DFT results

Calculations on the reaction [C4H9S]* + Mo(C6H6)2 → [C4H9S]Mo(C6H6)* + C6H6 at a full inhibitor layer of butanethiol (bound by BuSH → C4H9S* + ½ H2; 5.6 per nm²) on clean TiN (100) facet (supercell area of 1.78 nm²) with r2SCAN+rVV10 (remark: not checked against measurements; a structure isn't fully relaxed; from a constrained structure, not a true saddle; its electronic state is in doubt; the reference layer relaxed to a lower form) yield an apparent barrier (transition state vs. separated reactants) of 5.25 eV.

With HSE06-D3(BJ)//r2SCAN+rVV10, we obtain for the reaction Si-H* + RuO4 → Si-(RuO4·H)* on H-terminated Si(100)-(2×1), one H per surface dimer atom (supercell area of 1.18 nm²) (remark: r2SCAN+rVV10 missed its lab check on barriers; a lower path may exist) an apparent barrier (transition state vs. separated reactants) of -0.22 eV.

With rev-vdW-DF2//r2SCAN+rVV10, we obtain for the reaction O-H* + HfCpCl3 → O-Hf(C5H5)Cl2* + HCl (HfCpCl3 = trichloro(cyclopentadienyl)hafnium) at a full inhibitor layer of bis(dimethylamino)dimethylsilane (bound by SiMe2(NMe2)2 + H* → SiC4H12N* + C2H7N; 1.7 per nm²), less one molecule per cell, on a-HfO2 with an OH site density of 6.7 sites/nm² (supercell area of 1.19 nm²) (remark: not checked against measurements; from a constrained structure, not a true saddle; one patch of a glass that a learned potential made) an apparent barrier (transition state vs. separated reactants) of -0.56 eV, a barrier height measured from the adsorbed state of 0.41 eV and a transition-state destabilization by the inhibitor (positive if raised), inhibited minus uninhibited surface at their respective best sites of 0.39 eV.

With rev-vdW-DF2//r2SCAN+rVV10, we obtain for the reaction Hf(NMe2)4 → Hf(NMe2)3* + NMe2* (Hf(NMe2)4 = tetrakis(dimethylamido)hafnium) at a full inhibitor layer of HCOOH (bound by HCOOH → CHO2* + ½ H2; 6.7 per nm²) on bare Cu(111) slab (supercell area of 1.48 nm²) (remark: not checked against measurements; a lower path may exist; the inhibitors move aside, over an unknown barrier) an apparent barrier (transition state vs. separated reactants) of -0.06 eV and a barrier height measured from the adsorbed state of 0.76 eV.

Calculations on the reaction HfCp(NMe2)3 → C11H22HfN3* + H* (by C-H scission; HfCp(NMe2)3 = (cyclopentadienyl)tris(dimethylamido)hafnium) at a full inhibitor layer of methanesulfonic acid (bound by MeSO3H → CH3SO3* + ½ H2; 5.7 per nm²) on bare Ru(0001) slab (supercell area of 1.57 nm²) with rev-vdW-DF2//r2SCAN+rVV10 (remark: not checked against measurements; a higher saddle may lie on the way; an inhibitor lifts off the surface, over an unknown barrier; includes a rearrangement of the surface; the inhibitors move aside, over an unknown barrier) yield an apparent barrier (transition state vs. separated reactants) of 0.55 eV, a barrier height measured from the adsorbed state of 1.19 eV and a transition-state destabilization by the inhibitor (positive if raised), inhibited minus uninhibited surface at their respective best sites of 2.88 eV.

Calculations on the reaction HfCl4 → HfCl4* (between the inhibitors) at a full inhibitor layer of 3-hexyne (bound by hexyne + H* → C6H11*; 2.7 per nm²) on a-TiO2 with an OH site density of 4.1 sites/nm² (supercell area of 1.46 nm²) with HSE06-D3(BJ)//r2SCAN+rVV10 (remark: not checked against measurements; a lower path may exist; one patch of a glass that a learned potential made; the top may be a constrained point on the way into the layer) yield an apparent barrier (transition state vs. separated reactants) of -0.27 eV and a barrier height measured from the adsorbed state of 1.84 eV.

Calculations on the reaction N-[C4H8O]* + Ru(EtCp)2 → N-Ru(EtCp)* + [C4H8O]EtCp* (Ru(EtCp)2 = bis(ethylcyclopentadienyl)ruthenium) at a full inhibitor layer of butanal (bound by butanal → C4H8O*; 0.9 per nm²) on amorphous Si3N4 with 4.3 NH2 and 4.3 NH per 100 Å² of surface (supercell area of 1.16 nm²) with optB88-vdW//r2SCAN+rVV10 (remark: not checked against measurements; a structure isn't fully relaxed; from a constrained structure, not a true saddle; its edge-sharing tetrahedra may be unusually reactive; one patch of a glass that a learned potential made; the slab has a lower form) yield an apparent barrier (transition state vs. separated reactants) of 4.34 eV and a barrier height measured from the adsorbed state of 5.63 eV.

Calculations on the reaction O-[C3H9Si]* + MoO2Cl2 → O-MoOCl2(O[C3H9Si])* at a full inhibitor layer of (dimethylamino)trimethylsilane (bound by SiMe3(NMe2) + H* → SiC3H9* + C2H7N; 0.7 per nm²) on methylated a-SiO2 slab modeling SiOCH, bearing 2.8 Si-CH3 groups and 1.4 OH groups per nm² (supercell area of 1.45 nm²) with r2SCAN+rVV10 (remark: not checked against measurements; one patch of a glass that a learned potential made; the slab may have a lower form) yield an apparent barrier (transition state vs. separated reactants) of 0.96 eV, a barrier height measured from the adsorbed state of 1.43 eV and a reaction energy from the separated reactants to the adsorbed products of -0.64 eV.

With PBE0-D3(BJ) on r2SCAN+rVV10 geometries, we obtain for the reaction Si-O + HF → Si-F + H-O of one molecule with one Si-O bond in Si27C18O45H54 supercell representing low-k OSG (SiCOH) with 2 terminal methyls per 3 Si (scissile bond of 1.64 Å chosen to give a low-energy transition structure, attacked Si center bearing 3 O and 1 C, departing O 2-fold coordinated by Si with a bond angle of 127°) (remark: barely checked against measurements; the glass is a bond-switching model; probably about 0.2 eV too low, to judge by coupled cluster on molecules) a barrier height ΔE‡ relative to the infinitely separated molecule and glass of 0.73 eV and an activation energy relative to the molecule's lowest-energy state next to the bond of 1.11 eV.

With r2SCAN+rVV10, we obtain for the reaction Mo(C6H6)2 → Mo(C6H6)* + C6H6 on AlN(0001) with 0.75 ML NH2 + 0.25 ML NH3 on the surface Al atoms (supercell area of 1.00 nm²) (remark: this method missed its lab check on barriers; a lower path may exist; a structure isn't fully relaxed; from a constrained structure, not a true saddle; the polar slab has an unscreened field) an apparent barrier (transition state vs. separated reactants) of 1.65 eV.

Calculations on the reaction [C4H9O3P]H* + MoO2Cl2 → [C4H9O3P]MoOCl2(OH)* at a full inhibitor layer of butylphosphonic acid (bound by BuPO3H2 + OH* → PC4H10O3* + H2O; 5.4 per nm²) on a-Al2O3 with an OH site density of 7.2 sites/nm² (supercell area of 1.11 nm²) with rev-vdW-DF2//r2SCAN+rVV10 (remark: not checked against measurements; an unconfirmed saddle; one patch of a glass that a learned potential made; the reference layer relaxed to a lower form; the slab has a lower form) yield an apparent barrier (transition state vs. separated reactants) of 0.96 eV and a barrier height measured from the adsorbed state of 1.27 eV.

With optB88-vdW//r2SCAN+rVV10, we obtain for the reaction HfCp(NMe2)3 → C11H22HfN3* + H* (by C-H scission; HfCp(NMe2)3 = (cyclopentadienyl)tris(dimethylamido)hafnium) at a full inhibitor layer of hexafluoroacetylacetone (enol) (bound by Hhfac → C5HO2F6* + ½ H2; 2.0 per nm²), less one molecule per cell, on bare W(110) (1.48 nm² cell) (remark: not checked against measurements; an unconfirmed saddle) an apparent barrier (transition state vs. separated reactants) of -1.23 eV, a barrier height measured from the adsorbed state of 1.16 eV and a transition-state destabilization by the inhibitor (positive if raised), inhibited minus uninhibited surface at their respective best sites of 1.29 eV.

With HSE06-D3(BJ)//r2SCAN+rVV10, we obtain for the ligand transfer F* + AlCl(CH3)2 → Cl* + AlF(CH3)2, which hands Cl to a top Hf atom (originally bonded to 6 F) on amorphous HfF4 (1.39 nm² cell) (remark: r2SCAN+rVV10 missed its lab check on barriers; a barrierless path may exist; a lower path may exist; much of the barrier may be the way back from a partly reacted state; one site of one small amorphous model) an energy of the transition state relative to the isolated reactants of -0.81 eV and an E_TS − E_products(ads) of 0.67 eV.

Calculations on the reaction Si-N + HF → Si-F + H-N of one molecule with one Si-N bond in Si36N22C28H54 model of a-SiCN:H at 39 at% H (arithmetic mean across 3 typical bonds) with PBE0-D3(BJ) on r2SCAN+rVV10 geometries (remark: barely checked against measurements; the glass is a bond-switching model; probably about 0.2 eV too low, to judge by coupled cluster on molecules; at some sites the attacked bond doesn't fully break; at some sites a higher saddle may lie on the way) yield a barrier height ΔE‡ relative to the infinitely separated molecule and glass of 0.89 eV and an activation energy relative to the molecule's lowest-energy state next to the bond of 1.33 eV.

With PBE0-D3(BJ) on r2SCAN+rVV10 geometries, we obtain for the reaction Si-H + CH3OH → Si-OCH3 + H2 of one molecule with one Si-H bond in hydrogenated amorphous silicon nitride (SiN:H) with 20% H (modelled as Si44N62H26) (at one 1.47 Å bond picked as typical, with the attacked Si bonded to H at 1.47, N at 1.70, N at 1.73 and N at 1.78 Å, and the leaving H to 1 Si) (remark: barely checked against measurements; the glass is a bond-switching model; probably about 0.2 eV too low, to judge by coupled cluster on molecules) a barrier height ΔE‡ relative to the infinitely separated molecule and glass of 1.96 eV and an activation energy relative to the molecule's lowest-energy state next to the bond of 1.62 eV.

Calculations on the reaction Mg-O + HF → Mg-F + H-O of one molecule with one Mg-O bond in amorphous phase of MgSiO3 (at one 2.02 Å bond picked for a low product, with the attacked Mg bonded to 5 O, and the leaving O to 1 Si and 2 Mg at angles of 91° and 137° to the bond) with rev-vdW-DF2 on r2SCAN+rVV10 geometries (remark: barely checked against measurements; a learned potential made the glass; other bonds change too; probably about 0.2 eV too low, to judge by coupled cluster on molecules; the search is unsure in glasses with a metal; a higher saddle may lie on the way; counted from a lower form of the glass) yield a barrier height ΔE‡ relative to the infinitely separated molecule and glass of -0.02 eV.